First-principles data

Cr3C2 [No. 63], Sn_Cr (site 1 of 2), 1 out of 18
functional: r²SCAN
substitution energy E_sub: 5.10 eV

Cs2NbCl4I2 [I4/mmm]
functional: r²SCAN
heat of formation: -1.72 eV/atom

CuRu4Zr5 [No. 123]
functional: r²SCAN
N(E) within ~0.2 eV of EF: 0.433 states/eV per atom

InHf2N [No. 166], As_N, 1 out of 7
functional: HSE
N(E) within ~0.4 eV of EF: 0.315 states/eV per atom

GaAlNi8Y4Ge6 [No. 121]
functional: r2SCAN+rVV10
N(E) within ~0.4 eV of EF: 0.568 states/eV per atom
formation energy referenced to the P-4m2 phases of Y2Ni4GaGe3 and Y2Ni4AlGe3: -0.400 meV atom⁻¹

NiZrGe half-Heusler(110), thickness t = 4.1 Å
functional: r²SCAN
VBM depth below vacuum: 3.94 eV

Al5NiLa3 [No. 189], Sn_Al (6-fold site), 6.67% Sn doping
functional: r²SCAN
cell length a: 7.269 Å
cell length c: 4.536 Å
average nearest-neighbor distance at the 6-coordinate dopant site: 2.951 Å
volume change per atom: 1.087 %

NiBa2P [No. 160], Ni_P^0, supercell size: 28 atoms
functional: BEEF-vdW
N(E) within ~0.4 eV of EF: 0.683 states/eV per atom

InCu2Ca5 [No. 69], In_Ca^0 (14-fold site), 32-atom supercell, referenced to the pure elements
functional: vdW-DF2
remark: doubtful: it includes the strain energy of another functional's geometry
energy of formation: -0.23 eV

CdKCl3 [No. 74], S_Cl (4-fold site), 1 out of 18
functional: HSE
substitution energy E_sub: 2.77 eV

Al3Au2AgSc3 [No. 159]
functional: HSE
heat of formation: -0.69 eV/atom

CoRhSrSi2(100) [No. 119], thickness t = 8.0 Å
functional: LDA (VWN)
remark: doubtful: it includes the strain energy of another functional's geometry
surface energy σ: 1.65 J/m²

BeTe [No. 136], I_Te, 1 out of 16
functional: SevenNet-l3i5 (machine-learned potential)
substitution energy E_sub: 0.09 eV

Cd2SnBr6 [C2/m]
functional: SOGGA
average electron effective mass: 0.56 mₑ

In3AgRh2Y3 [No. 157], V_In^0, 27-atom supercell, referenced to the pure elements
functional: GGA-PBEsol
energy of formation: 1.16 eV

AgCl(110) [No. 136], thickness t = 22.5 Å
functional: GGA-PBEsol
remark: doubtful: the cells may differ in a second way, such as a distortion that only some of them made, so their differences needn't come from the stated change
surface energy σ: 0.07 J/m²

YTlGeBr6, (11-20) film, about 14 Å thick (on the ordered crystal's own axes), with Cl for the outermost Br
functional: HISS
calculated band gap Eg: 4.47 eV

BiMgBaF [No. 129]
functional: PET-MAD-S 1.6 (machine-learned potential)
bulk modulus B: 37 GPa

Ga4PAs2Sb [P-4m2], neutral Ga vacancy (next to 2 As and 2 Sb), 32-atom cell, from the pure elements
functional: GGA-PBEsol
remark: doubtful
energy of formation: 1.83 eV

LiBaBi [P4/nmm], (100) surface, 14.9 Å film
functional: TASK
VBM depth below vacuum: 2.52 eV

beta-MoGe2 [No. 139], Sr_Mo, 1 out of 9
functional: BEEF-vdW
substitution energy E_sub: 2.70 eV

Sc3Rh4Ga [R-3m], neutral Ga vacancy, 32-atom cell
functional: optPBE-vdW
N(E) within ~0.4 eV of EF: 0.332 states/eV per atom

IrZr6Te2 [No. 157]
functional: GGA-PBEsol
N(E) within ~0.4 eV of EF: 0.709 states/eV per atom

Ir3Co [P-6m2], (11-20) surface, 6.7 Å film
functional: r²SCAN
N(E) within ~0.2 eV of EF: 1.109 states/eV per atom
spin polarization near the Fermi level: -11.74 %
highest spin magnetic moment among all atomic sites: 2.220 Bohr magnetons

SnW2NbS8 [No. 156], Cr_W (site 2 of 2), 1 out of 6
functional: r²SCAN
spin polarization near the Fermi level: -29.21 %
highest spin magnetic moment among all atomic sites: 1.754 Bohr magnetons

antiperovskite AlLa3N [No. 221], Ge_Al, 1 out of 8
functional: r²SCAN
N(E) within ~0.4 eV of EF: 0.506 states/eV per atom

CrTa4(100) [No. 87], thickness t = 10.8 Å
functional: r²SCAN
calculated band gap Eg: 0.00 eV

InAg3Au(11-20) [No. 160], thickness t = 7.4 Å
functional: HSE
calculated band gap Eg: 0.00 eV

CuAl3As2Se2 [P-4m2], S substituting for As, 1 in 8
functional: HSE
calculated maximum bandgap in the neighbourhood of the Fermi energy: 1.695 eV
calculated energy of the lowest unoccupied state relative to the highest occupied state: 0.000 eV

Cd6SSe2Te3 [No. 25], Te_Se^0, supercell size: 24 atoms
functional: GW (G0W0@r2SCAN)
calculated maximum bandgap in the neighbourhood of the Fermi energy: 1.344 eV
calculated energy of the lowest unoccupied state relative to the highest occupied state: 1.344 eV

K3CuC4N4 [R3c], neutral Cu vacancy, 48-atom cell
functional: r²SCAN
cell spin magnetic moment: 1 Bohr magnetons
highest spin magnetic moment among all atomic sites: 0.255 Bohr magnetons

Mn2SrF6(10-11) [No. 162], thickness t = 7.0 Å
functional: r²SCAN
calculated band gap Eg: 2.81 eV